Simulation summary

rhombohedral Hf3Si3N8 (space group R3, rhombohedral) / DFT (PBEsol) / harmonic average of the effective mass of holes over crystal directions 1.545 m_0
rhombohedral MgCd5ZnTe7 (space group R3m, rhombohedral) / DFT (r2SCAN) / harmonic average of the effective mass of holes over crystal directions 0.275 m_0
Ba2SrWSe6 (space group C2/m) / DFT (r2SCAN) (remark: doubtful: the gap is so narrow that the bands may be inverted) / harmonic average of the effective mass of holes over crystal directions 0.326 m_0
C5H5BrClN (space group Pca21), at 1 GPa / HISS (remark: doubtful) / harmonic average of the effective mass of holes over crystal directions 3.558 m_0
tetragonal Na2InAlTe4 (space group I-4, tetragonal) / DFT (r2SCAN) / harmonic average of the effective mass of holes over crystal directions 0.513 m_0 / Hill-averaged shear modulus G_H 7.10 GPa / E_VRH 19.27 GPa / stiffness matrix element C11 42.60 GPa / stiffness matrix element C12 19.60 GPa
triclinic C6H8Ga2O4 (space group P-1, triclinic) / rVV10 (remark: doubtful) / harmonic average of the effective mass of holes over crystal directions 1.302 m_0
HfRuBr6 (space group P-31m) / DFT (r2SCAN) (remark: doubtful) / harmonic average of the effective mass of holes over crystal directions 6.694 m_0
rhombohedral Ba3P2O8 (space group R-3m, rhombohedral) / hybrid DFT (HSE06) (remark: doubtful: two programs disagree under PBEsol) / harmonic average of the effective mass of holes over crystal directions 2.093 m_0
Au2SiSe3 (space group Cmc21) / DFT (PBEsol) / harmonic average of the effective mass of holes over crystal directions 0.718 m_0 / median optical transition energy 4.224 eV
InAlN2 (space group Pca21) / GLLB-SC / harmonic average of the effective mass of holes over crystal directions 0.840 m_0
C28H10F8Se4 (space group P21/c) / optB88-vdW (remark: doubtful) / harmonic average of the effective mass of holes over crystal directions 2.043 m_0
triclinic C11H8BrN3O (space group P-1, triclinic), at 4 GPa / rVV10 / harmonic average of the effective mass of holes over crystal directions 1.770 m_0
cytosine monohydrate (C4H7N3O2) (space group P2_1/c, monoclinic) / rVV10 / harmonic average of the effective mass of holes over crystal directions 4.411 m_0
β-BeO, -3% [100] uniaxial strain / DFT (PBEsol) (remark: doubtful: two programs disagree under PBEsol) / harmonic average of the effective mass of holes over crystal directions 1.469 m_0
monoclinic MgZnSn2P4O16 (space group C2/m, monoclinic), (001) in-plane biaxial strain of +3%, no out-of-plane cell relaxation / DFT (r2SCAN) / harmonic average of the effective mass of holes over crystal directions 2.330 m_0 / strain energy per atom 18.03 meV per atom / average of the two in-plane principal stresses (tension taken as positive) 8.432 GPa
ScGeBiTe4, sheet, +0.5% biaxial strain in its plane / mTASK / harmonic average of the effective mass of holes over crystal directions 0.465 m_0
monoclinic CaGa4O7 (space group C2/c, monoclinic), +2.4% axial strain along [100] at fixed cross-section / DFT (PBEsol) (remark: doubtful) / harmonic average of the effective mass of holes over crystal directions 1.682 m_0
triclinic C6Al2Cl10N2S4 (space group P-1, triclinic), at 1.5 GPa / DFT (LDA) / harmonic average of the effective mass of holes over crystal directions 2.726 m_0
Mg6Te5Se (space group C2/m), -3.6% uniaxial strain along [010] / LAK / harmonic average of the effective mass of holes over crystal directions 0.373 m_0 / strain energy per atom 9.557 meV per atom / axial stress under uniaxial loading (tensile positive) -3.374 GPa
tetragonal pentaerythritol (C5H12O4) / r2SCAN+D3(BJ) / harmonic average of the effective mass of holes over crystal directions 3.058 m_0
cubic Pb2ZrTiO6 (space group Fm-3m, cubic) / DFT (PBEsol) / harmonic average of the effective mass of holes over crystal directions 0.439 m_0 / Hill-averaged shear modulus G_H 24.17 GPa / E_VRH 69.41 GPa / stiffness matrix element C11 322.4 GPa / stiffness matrix element C12 109.1 GPa; vs measured: PbZr0.5Ti0.5O3 (alloy): shear modulus 30 GPa (ceramic, sample possibly porous)
C7H5P (space group Pc), on the lattice of C7H5As / DFT (LDA) (remark: doubtful) / harmonic average of the effective mass of holes over crystal directions 3.874 m_0
Ga2SeSTe (space group Cc) / LAK (remark: doubtful) / harmonic average of the effective mass of holes over crystal directions 1.804 m_0
monoclinic Sn2S3Se (space group C2/m, monoclinic), (001) in-plane biaxial strain of +2%, no out-of-plane cell relaxation / r2SCAN+D3(BJ) (remark: doubtful) / harmonic average of the effective mass of holes over crystal directions 0.974 m_0
triclinic Mg4ZnSSe4 (space group P1, triclinic) / GLLB-SC / harmonic average of the effective mass of holes over crystal directions 0.607 m_0
orthorhombic RbTe (space group Pbam, orthorhombic), +1.6% [100] uniaxial strain / DFT (r2SCAN) / harmonic average of the effective mass of holes over crystal directions 0.657 m_0 / strain energy per atom 0.527 meV per atom / axial stress under uniaxial loading (tensile positive) 0.260 GPa
triclinic C4H12Br6O4Ta2 (space group P-1, triclinic), at 0.5 GPa / TASK (remark: doubtful) / harmonic average of the effective mass of holes over crystal directions 5.014 m_0
rhombohedral Na3VSSe3 (space group R3m, rhombohedral) / TASK (remark: doubtful) / harmonic average of the effective mass of holes over crystal directions 6.386 m_0
triclinic C18H10Cl2O2S2 (space group P-1, triclinic), -1.2% [100] uniaxial strain / rVV10 (remark: doubtful) / harmonic average of the effective mass of holes over crystal directions 7.014 m_0
tetragonal BaSrYVO6 (space group I-4, tetragonal), keeping the BaSrYTaO6 lattice / DFT (r2SCAN) (remark: doubtful) / harmonic average of the effective mass of holes over crystal directions 1.850 m_0
CsK2InBr4 (space group I4/mmm), at 4 GPa / DFT (r2SCAN) / harmonic average of the effective mass of holes over crystal directions 0.339 m_0
monoclinic SnWO5 (space group C2, monoclinic), +3% [010] uniaxial strain / MS2 / harmonic average of the effective mass of holes over crystal directions 3.088 m_0